Task: estimate the r2SCAN meta-GGA result for O5 Pb1 Sr4 (No. 79).
Answer: net magnetization 0.0 μB per atom

Q: What does vdW-DF-cx give for Mo1 S8 W1 (No. 1)?
A: The mass per unit volume is 3.96 g cm⁻³ and the ΔE vs. competing phases is 42 meV atom⁻¹.

Task: estimate the r2SCAN meta-GGA result for As1 Be2 Li2 P1 (No. 129).
Answer: cell volume per atom 14 Å³ per atom

Task: estimate the r²SCAN+rVV10 result for the (22-3) surface of CuGaTeSe (Cc).
Answer: surface energy per unit area 0.6 J m-2

Q: What does r2SCAN meta-GGA give for Ca1 O6 Si1 Te1 (No. 149) (temperature: 300)?
A: The r2SCAN Boltzmann-transport lattice thermal conductivity κ_l along the best-conducting direction at 300 K is 17.19 W m⁻¹ K⁻¹, the isotope-pure κ_ph at T = 300 K, averaged over directions (BTE, r2SCAN) is 13.80 W m⁻¹ K⁻¹, the four-phonon (4ph) share of scattering among the phonons responsible for heat transport at 300 K from the Peierls–Boltzmann equation in r2SCAN is 3.0 %, the MFP below which phonons contribute 50% of κ_lat at 300 K (r²SCAN, BTE) is 46.4 nm, the κ_ph,a (300 K, r2SCAN BTE) is 17.19 W m⁻¹ K⁻¹ and the lattice thermal cond. κ_latt ∥ b (T = 300 K, r2SCAN, Boltzmann eq.) is 17.19 W m⁻¹ K⁻¹.

Q: What does r2SCAN meta-GGA give for the Ga2 Pd1 (210) surface (No. 225) (remark: perhaps lowered by a distortion)?
A: The surface energy per unit area is 1.0 J m-2.

Task: estimate the r2SCAN meta-GGA result for the Al1 Bi12 O20 (100) surface (No. 197).
Answer: surface energy per unit area 0.5 J m-2

Q: What does r²SCAN+U give for LiV2O2F (P-3m1)?
A: The K_0 is 97 GPa.

Q: What does r2SCAN meta-GGA give for B1 Cu3 N1 (No. 164)?
A: The cell volume per atom is 11 Å³ per atom.

Q: What does isotropic Eliashberg theory in r²SCAN give for Nb2MoGa (P42/mmc) (spin-orbit: if heavy)?
A: The T_c (isotropic Migdal–Eliashberg) is 12.3 K.

Q: What does r²SCAN, for the best-conducting or the mean polarisation give for Ca6 La1 Pt3 (No. 186) (remark: above a zero of ε1 at 0.32 eV that is too damped to count)?
A: The E_pl of the lowest plasmon mode (best-conducting or average polarization) is 10.36 eV.

Task: estimate the r2SCAN meta-GGA result for K1 N4 W2 (No. 25).
Answer: net magnetization 0.0 μB per atom

Task: estimate the r2SCAN meta-GGA result for Ge1 I1 Y1 (No. 164).
Answer: mass per unit volume 5.21 g cm⁻³, ΔE vs. competing phases 94 meV atom⁻¹, cohesive energy E_c 4.20 eV per atom and DOS at the Fermi level 0.33 per eV per atom

Task: estimate the r2SCAN meta-GGA result for C5 Ti4 Zr1 (No. 166) (spin-orbit: if heavy).
Answer: ρ_ph(300 K) along the best-conducting direction (r2SCAN, SOC-corrected where applicable) 14.25 μΩ-cm, resistivity along the most resistive direction divided by that along the least resistive (r²SCAN, any spin-orbit correction included) 1.05, phonon contribution to the resistivity at 77 K from Ziman's formula with the r2SCAN functional and any spin-orbit coupling (SOC) correction 0.57 μΩ-cm, phonon-limited temperature coefficient of resistivity α (300 K) 0.537 % per K, Drude relaxation time at 300 K (r2SCAN, with any spin-orbit correction) 25.6 fs and Drude plasma energy at the r2SCAN level, with any correction for the spin-orbit interaction 3.64 eV

Q: What does r2SCAN meta-GGA give for KTl2La3Se6 (P-3m1)?
A: The net magnetization is 0.0 μB per atom.

Task: estimate the r²SCAN+U result for Be5 Cu2 O8 Si1 (No. 10).
Answer: theoretical electronic band gap 3.1 eV